compound  space group  case  method  remark  result
Mg3CdZn2Se6  P3m1  -  r2SCAN  without LO-TO splitting  highest Γ-point phonon frequency 328 cm-1
K3NaC4N4  Fmm2  -  PET-OMAD-S (machine-learned potential)  -  formation energy per atom -0.21 eV per atom
CsRb3Se2  P-4m2  in the unit cell of CsRb3S2  r2SCAN  -  calculated Eg^dir 2.349 eV
BaSrSi4  Immm  -  PET-OMat-S (machine-learned potential)  without LO-TO splitting  highest Γ-point phonon frequency 401 cm-1
InAlS2  C2/c  -  PET-OMAD-S (machine-learned potential)  -  compression modulus 24 GPa
AgLaYAl  F-43m  -  rev-vdW-DF2  -  formation energy per atom -0.34 eV per atom
MgZnCd5Te7  Cm  -  PET-OMat-S (machine-learned potential)  -  θD^el 165.2 K
Sr2IrSnN2  Pmmm  -  PBEsol  -  electronic density of states near the Fermi level (within about 0.2 eV) 0.248 states/eV per atom; shear modulus (VRH average) 47.93 GPa; E_VRH 121.5 GPa; free-carrier plasma energy averaged over all directions 4.280 eV; ρ × λ (directional average) 20.34 10⁻¹⁶ Ω m²; ν_VRH 0.268